Calculated properties

We ran GGA-PBEsol on Ta3PdZn2 (P4/mmm) and found that its calculated band gap is 0.00 eV.